First-principles data

Crystal & Symmetry & Functional & Highest phonon frequency at q = 0 for the cell used in the calculation [cm^-1] & Mixing enthalpy with respect to R3m BaPdMnGa and R3m BaPtMnGa [meV/atom] \\
\hline
Ga3Mn3PtPd2Ba3 & Cm, no. 8 & SevenNet-l3i5 (machine-learned potential) & 236.2 & -2.536 \\